Calculations on LiPdSnY [#216] with BEEF-vdW yield an atomic volume of 19.4 Å3/atom.
With LDA, we obtain for Cd6MgSeTe6 [#160] an atomic volume of 32.5 Å3/atom.
Calculations on Al3GaInSb5 [#44] with GGA-PBEsol yield a formation energy per atom of -0.10 eV/atom.
With r²SCAN, we obtain for AsB2P [#8] a longitudinal sound velocity vl (polycrystalline) of 9.313 km/s, a polycrystalline transverse sound velocity of 6.090 km/s and a Debye temperature (elastic) of 853.1 K.
With GGA-PBEsol, we obtain for Cd2HgS6Zn3 [#156] (biaxial ε∥ = +1%, (10-10) plane) (remark: without LO-TO splitting) an ω_max(Γ) of 330 cm-1.
Calculations on ordered MoGe0.25Sn0.75 [#187] with HSE yield a lowest zone-center optical phonon frequency (negative if imaginary) of 75.34 cm-1.
With MACE-MPA-0 (machine-learned potential), we obtain for TiNb3Si8 [Cm] a polycrystalline transverse sound velocity of 3.842 km/s and a Debye temperature (elastic) of 520.9 K.
Calculations on Cu2Ru3W [#123] with PET-OMAD-S (machine-learned potential) yield an atomic volume of 13.2 Å3/atom.
Calculations on CdCl3Fr [#221] with HSE yield an a of 5.310 Å, a ρ of 4.901 g cm⁻³, an average nearest-neighbour interatomic distance of 2.875 Å and a mean bond length at the Cl site for 2-fold coordination of 2.655 Å.
Calculations on Au2CdGeSe2Te2 [#5] with GGA-PBEsol yield a formation energy per atom of -0.11 eV/atom.
With HSE06+D3(BJ), we obtain for Ba2GeI6 [#166] a conduction-band effective mass of 0.43 mₑ.
Calculations on ClF6Rb [#166] (keeping the RbBrF6 lattice) with HSE yield a computed minimum direct energy gap of 4.560 eV.
With mTASK, we obtain for VWMo2S6Se2 [P1] a density of electronic states g(E) within roughly 0.4 eV on either side of the Fermi level of 0.293 states/eV per atom.
With PET-MAD-S 1.6 (machine-learned potential), we obtain for Ag2BaMgSi [#119] (keeping the BaMgAg2Al lattice) (remark: without LO-TO splitting) an ω_max(Γ) of 210 cm-1.
Calculations on Al2N2NbTi3 [#156] with PET-MAD-S 1.6 (machine-learned potential) yield a stiffness matrix element C44 of 138.6 GPa, a ν (Hill average) of 0.192, a longitudinal sound velocity vl (polycrystalline) of 7.799 km/s, a polycrystalline transverse sound velocity of 4.817 km/s and a Debye temperature (elastic) of 666.3 K.
Calculations on CaIrMnSi2 [#119] with MACE-MPA-0 (machine-learned potential) yield a formation energy per atom of -0.70 eV/atom.